Computed values

Ru(cymene)(tmm) adsorbed on Ru(0001) precovered with 5.0 O per nm², 1.59 nm² cell, cymene: p-cymene, tmm: trimethylenemethane | rev-vdW-DF2 (remark: this method missed its lab check on clean surfaces) | E_ads (negative if bound): -1.53 eV | coverage-induced change in adsorption energy from the clean surface (positive if weaker): 0.26 eV
tetragonal PTO, palladium atom occupying a titanium lattice site (Pd_Ti) | r²SCAN (remark: this charge state isn't settled) | Bader charge of the Pd atom in charge state +2: 1.55 e
a-In–Ga–Zn–O with cation ratio In:Ga:Zn = 1:1:4, Zn atom (bonded to 4 O; 3.37 Å from the defect) at an O vacancy (charge +2; the missing O was bonded to 2 In and 2 Zn; nearest metals Zn at 2.2 Å, Zn at 2.2 Å, Ga at 2.7 Å, In at 2.8 Å and In at 2.9 Å) | LAK on r²SCAN geometries (remark: such values missed their lab check; a learned potential made the glass) | ⁶⁷Zn quadrupole coupling constant (C_Q): 37.9 MHz
zinc-blende gallium(III) arsenide, nitrogen–tin defect pair (N_As–Sn_Ga), charge 0, spin 1/2, about C3v symmetry, nucleus: Sn with 1 N at 2.37 Å and 3 As at 2.67 to 2.68 Å, part of the defect, 2.37 Å from the atom with the most spin | r²SCAN on HSE06 geometries (remark: a mean over unlike nuclei or directions; the isotropic part lacks core polarization) | isotropic component of the tin-119 hyperfine tensor: -8784 MHz | anisotropic ¹¹⁹Sn hyperfine coupling constant b (A∥ = a + 2b): -23.2 MHz
a-InZnO (In:Zn = 2:1), O atom (neighbours In at 2.10 Å (which has 5 O), In at 2.15 Å (3 O), In at 2.20 Å (6 O); 3.15 Å from the defect) at an O vacancy (charge 0; the missing O was bonded to 3 In; nearest metals In at 1.6 Å, In at 2.0 Å, In at 2.4 Å, Zn at 3.1 Å and In at 3.5 Å) | r²SCAN with a full core hole (remark: such values missed their lab check; a learned potential made the glass) | ΔE_onset (O K-edge XAS, relative to the same atom without the defect): -0.19 eV | O K-edge XAS centroid shift vs. the same atom in the defect-free structure: -0.23 eV
OSG network (SiCOH) of composition Si30C10O55H30 with a third as many CH3 groups as silicon atoms, reaction Si-CH3 + H2S → Si-SH + CH4 of one molecule with one Si-CH3 bond, at one 1.84 Å bond picked for a low transition state, with the attacked Si bonded to 3 O and 1 C, and the leaving C to 3 H and 1 Si at angles of 111°, 111° and 111° to the bond | PBE0-D3(BJ) on r²SCAN+rVV10 geometries (remark: barely checked against measurements; the glass is a bond-switching model; probably about 0.2 eV too low, to judge by coupled cluster on molecules) | relative TS energy ΔE_TS (w.r.t. the gas-phase reactant and guest-free glass): 2.11 eV | energy barrier relative to the most stable pre-reaction complex at the bond: 2.52 eV
C5H7O2⁻ binding to [Co(C5H7O2)(H2O)4]⁺ in water to give [Co(C5H7O2)2(H2O)2] with release of 2 H2O, ligand, in any protonation state: acetylacetonate | ωB97M-V/SMD//B3LYP-D4 with 12 explicit outer waters (remark: this method missed its lab check; the method's mean absolute error on like measurements is 2.5 log units) | log K for binding at 25 °C: 8.6 | standard reaction Gibbs energy at 25 °C: -48.8 kJ mol⁻¹
pristine Co(0001) surface, removal of one surface atom as Co(g), 0.63 nm² cell | RPBE//r²SCAN+rVV10 (remark: not checked against measurements; an upper bound) | lowest removal energy found among the sites, with any ligands supplied by the surface: 5.55 eV
Al2O3 on InGa3Zn2O8 (both amorphous), Ga atom (bonded to 4 O at 1.85 to 1.92 Å and 1 H at 1.95 Å; bonded to the added H; 1.0 Å into the amorphous InGa3Zn2O8 from the interface) at an O vacancy with added 2 H (charge +2; 0.1 Å into the amorphous Al2O3 from the interface) in a stack | HSE (remark: one small model of the interface; includes a wider rearrangement of the stack) | net charge on Ga from ground-state IAO population analysis: 1.05 e
wurtzite aluminum nitride, zinc–vacancy defect pair (Zn_Al–Va_Al), charge -1, spin 3/2, about Cs symmetry, nucleus: N with 3 Al at 1.86 to 1.89 Å, 3.49 Å from the atom with the most spin, mean of 2 alike | DD-PBE0 on HSE06 geometries | ¹⁴N Fermi contact hyperfine constant: 9.78 MHz | ¹⁴N dipolar HFCC A_dip (A∥ = A_iso + 2A_dip): 11.6 MHz | quadrupolar coupling constant C_Q for nitrogen-14: 5.09 MHz | spin-up minus spin-down electron count in the atom's Voronoi cell: 0.761 electrons
α-quartz silicon dioxide, aluminum–zirconium defect pair (Al_Si–Zr_Si), net spin 2 μB at charge +1 and 1 μB at charge 0, in a metastable form at charge 0 | r²SCAN (remark: it has rearranged away from the named sites; the same atoms are lower as another defect; one charge would lose its carrier to a band; such values missed their lab check) | E_rel (q = 0, from the q = +1 geometry): 2.76 eV
MgBr2 on GaSe (antiparallel heterobilayer, AbbA AcB stacking), sites lettered from the bottom, anions in capitals, strained to a common lattice | HSE06-D3(BJ) on r²SCAN+rVV10 geometries (remark: not checked against measurements; sensitive to the layer spacing, which this method didn't relax) | stacking energy relative to AbbA BaC: 78.86 meV per unit cell
a single O adatom on Ir(110) | GGA-PBEsol | closest Ir separation at the energetically most favourable adsorption site: 1.90 Å | h_ad at the global-minimum site (zero at the clean surface's outermost atom): 1.36 Å | Bader charge q in the most favorable site: -0.74 e | adatom spin moment magnitude (Hirshfeld) at the preferred adsorption site: 0.00 Bohr magnetons
amorphous In-Ga-Zn oxide (In:Ga:Zn = 1:1:2), Zn atom (bonded to 5 O; to 4 O without the defect; 3.82 Å from the defect) at an O vacancy (charge +2; the missing O was bonded to 1 In and 2 Zn; nearest metals Zn at 2.0 Å, Zn at 2.4 Å, In at 2.7 Å, Ga at 3.1 Å and Ga at 3.5 Å) | LAK on r²SCAN geometries (remark: such values missed their lab check; a learned potential made the glass) | ⁶⁷Zn quadrupole coupling constant (C_Q): 25.0 MHz
wurtzite gallium(III) nitride (P63mc), magnesium–lithium defect pair (Mg_Ga–Li_i), in its lowest form at each charge | DD-r²SCAN (remark: not checked against measurements) | V_rel (q = 0): 6.6 Å^3 | strain derivative of the formation energy in charge state 0 under tensile biaxial strain in the (001) plane: -158 meV/% | strain derivative of the defect formation energy for uniaxial stress along [100] (tensile strain positive), charge state 0, minimum over defect orientations: -58 meV/% | strain sensitivity of the defect formation energy under [100] uniaxial tensile stress, signed maximum over orientations (q = 0): -43 meV/%
C-type yttria, titanium atom occupying an yttrium lattice site (Ti_Y), charge 0, spin 1/2, on the Y site with 6 O at a mean 2.28 Å, about S6 symmetry, nucleus: Y with 6 O at 2.25 to 2.32 Å, 3.46 Å from the atom with the most spin, mean of 6 alike | HSE | spin-up minus spin-down electron count in the atom's Voronoi cell: 0.001 electrons | d contribution to the site's PAW-sphere spin magnetisation: 0.001 electrons
clean β-Ga2O3(010) surface, top Ga atom (originally bonded to 3 O) carrying 1 tfac (the surface has 1 H on its O atoms; tfac = trifluoroacetylacetonate), 1.37 nm² cell | r²SCAN+rVV10 (remark: a state may be metastable; the surface is metastable, as it has a lower form) | outward displacement of the Ga atom: 0.38 Å
Ga7AlAs8 (F-43m), platinum atom occupying an aluminum lattice site (Pt_Al), an ordered alloy | r²SCAN with HSE06 band edges (remark: spin-orbit coupling matters here, and is left out; less sure for a partly filled d or f shell; a charge may not be stable) | (1−/2−) defect level above the top of the valence band: 1.30 eV | (1−/2−) defect level below the bottom of the conduction band: 0.18 eV
bare Mo(110), C atom (in C4H11NSi; bonded to 2 H, N and C, and to Mo of the surface) of reacted SiH3(NEt2) (split into C4H11NSi (on Mo) and 2 × H (on Mo)), coverage 0.89 per nm² | r²SCAN on r²SCAN+rVV10 geometries (remark: other products may be lower) | ground-state q_Bader(C): 0.30 e | Q_Bader of C (final state, incl. core-hole charge): -0.77 e | gain in QTAIM electron population of the adsorbate due to the core hole (exaggerates the charge transfer): 0.65
isolated B atom on bare Ge(100) with tilted surface dimers in p(2×2) order | r²SCAN+rVV10 (remark: not checked against measurements; a lower site may have been missed; the adatom is metastable, as it's lower once it enters or rearranges the surface) | adsorption energy relative to the free atom (negative = bound): -3.896 eV
alpha-aluminum oxide (R-3c), yttrium–oxygen defect pair (Y_Al–O_i), charge -1, spin 1/2, about C1 symmetry, nucleus: O with 3 Al at 1.79 to 1.90 Å and 1 Y at 2.11 Å, 3.86 Å from the atom with the most spin | HSE (remark: this charge is never the stable one) | p contribution to the site's PAW-sphere spin magnetisation: 0.025 electrons
a-In–Ga–Zn–O with cation ratio In:Ga:Zn = 2:1:3, Ga atom (bonded to 4 O; 3.95 Å from the defect) at an O vacancy (charge 0; the missing O was bonded to 1 In and 3 Zn; nearest metals In at 1.4 Å, Zn at 1.9 Å, Zn at 2.0 Å, Zn at 2.2 Å and Zn at 3.2 Å) | HSE06 on r²SCAN geometries (remark: such values missed their lab check; a learned potential made the glass) | nuclear quadrupole coupling constant C_Q of ⁷¹Ga: 13.4 MHz
amorphous In-Ga-Zn oxide (In:Ga:Zn = 3:1:1), In atom (with a share of the trapped electrons; neighbours O at 2.11, 2.16, 2.20 and 2.21 Å; nearest metal In at 2.71 Å; 2.74 Å from the defect) at interstitial H (charge -1; as a hydroxyl; nearest metals Zn at 2.4 Å, Zn at 2.7 Å, In at 2.7 Å, In at 2.9 Å and In at 2.9 Å) | r²SCAN ΔSCF (remark: not checked against measurements; a learned potential made the glass; metals trap two of the electrons, and in HSE06 such forms are almost never as stable as charge +1; includes a lasting rearrangement of the glass; without the cell's charged background, about 0.2 eV higher per unit of positive charge) | In 3d binding energy relative to the average for indium in the defect-free film: -0.12 eV
the gas-phase dissociative electron attachment e⁻ + LaEt2(OH) → LaEt(OH)⁻ + C2H5 | CCSD(T)//ωB97X-D3(BJ) (remark: not checked against measurements) | reaction threshold energy from thermochemistry at 0 K: 1.76 eV
short-circuited TiN(111)/Pca2_1-Hf0.5Zr0.5O2(001)/TiN(111) heterostructure with each electrode terminated by its N plane, 8 cation planes thick, ordered alloy, rock-salt TiN strained to fit the film, abrupt single-domain model, polarization counted from cubic fluorite, with 1/2 O removed for each outermost cation at its top interface, at the top electrode | RPBE on r²SCAN+rVV10 geometries (remark: the same calculation in r2SCAN+rVV10 missed its lab check; an electrode reconstructed; includes any change in the interface's bonding) | Δφ_Bn on switching P from pointing toward the electrode to pointing away from it: -0.26 eV
reaction Cu(hfac)(cod)(g) + 3/2 [AlI3]2(g) + 7/2 H2(g) → CuAl2(s) + Al(hfac)I2(g) + cod(g) + 7 HI(g), cod: 1,5-cyclooctadiene, hfac: hexafluoroacetylacetonate | ωB97M-V with measured sublimation enthalpies and rev-vdW-DF2's formation energy of the solid (remark: this method missed its lab check) | reaction enthalpy at 298 K: 5.67 eV
formation of [Hf(C2O4)3(H2O)2]²⁻ from [Hf(C2O4)2(OH)2(H2O)]²⁻ and C2H2O4 in aqueous solution with release of H2O, ligand, in any protonation state: oxalate | LC-ωPBE-D3(BJ)/SMD//B3LYP-D4 with no outer waters (remark: not checked against measurements, and ωB97M-V/SMD's mean absolute error on binding constants is 9.3 log units) | decimal logarithm of the equilibrium constant K at 25 °C: 14.3
a-GaZnO (Ga:Zn = 1:1), Ga atom (with a share of the trapped electrons; neighbours O at 1.87, 1.89 and 2.10 Å; nearest metal Ga at 2.55 Å; 1.47 Å from the defect) at an O vacancy (charge 0; the missing O was bonded to 2 Ga and 1 Zn; nearest metals Ga at 1.5 Å, Ga at 1.7 Å, Ga at 3.5 Å, Ga at 3.6 Å and Zn at 3.6 Å) | LAK on r²SCAN geometries (remark: such values missed their lab check; a learned potential made the glass; includes a lasting rearrangement of the glass; the sign means little, as η is near 1) | nuclear quadrupole coupling constant C_Q of ⁷¹Ga: 33.8 MHz | EFG asymmetry parameter η: 0.92
SiH2(OH)–SbH2 cluster model of Sb-doped silicon with its Si–Sb bond cleaved by NH2O⁻ in aqueous solution, 3 further explicit waters, etchant at 1 mol/L, associative path | ωB97M-V/C-PCM//B3LYP-D4 (remark: this method missed its lab check) | Gibbs free energy of association of the separated reactants into the reactant complex at 25 °C: -29.9 kJ mol⁻¹ | Gibbs free energy of the first transition state (Si-O bond formation) relative to the separated reactants at 25 °C: 7.2 kJ mol⁻¹ | ΔG(INT1, adduct) at 25 °C relative to separated reactants: -45.9 kJ mol⁻¹ | ΔG_TS2 relative to the free reactants (Si-Sb breaking, T = 25 °C): -38.0 kJ mol⁻¹ | Gibbs energy of the 2nd intermediate with respect to the infinitely separated reactants at 25 °C (bond ruptured, new group attached to the centre): -72.7 kJ mol⁻¹ | ΔG(TS3, H transfer) vs. separated reactants at 25 °C: -33.3 kJ mol⁻¹
a-In–Ga–Zn–O with cation ratio In:Ga:Zn = 5:1:3, O atom (bonded to 2 In and 2 Zn; to 3 In and 1 Zn without the defect; 3.35 Å from the defect) at an O vacancy with one H 3.7 Å away (charge +1; as H on metal; the missing O was bonded to 3 In and 1 Zn; the metals nearest to the vacant site are Zn at 1.6 Å, In at 2.1 Å, In at 2.6 Å, Zn at 3.0 Å and In at 3.0 Å) | r²SCAN (remark: such values missed their lab check; a learned potential made the glass) | C_Q (e²qQ/h) of ¹⁷O: 4.72 MHz | EFG asymmetry parameter η: 0.48
cubic Sc2O3 (Ia-3), interstitial Mo, in the growth that favours it most, with chemical potentials relative to the elements of 0 eV for Mo | r²SCAN with HSE06 band edges (remark: a lower state may be missing; an unsure finite-size correction; not checked against measurements) | defect formation energy of the +6 charge state for E_F at the valence band edge: -8.67 eV | defect formation energy of the +5 charge state for E_F at the valence band edge: -7.74 eV | defect formation energy of the +4 charge state for E_F at the valence band edge: -6.42 eV | defect formation energy of the +3 charge state for E_F at the valence band edge: -4.79 eV | defect formation energy at mid-gap: 3.75 eV
Al4Sb3As (P-43m), nitrogen atom occupying an antimony lattice site (N_Sb), an ordered alloy | HSE | nearest-neighbour distance d_NN of N (neighbour: Al), charge 0: 2.03 Å | Δr(N) from the lattice site, q = 0: 0.01 Å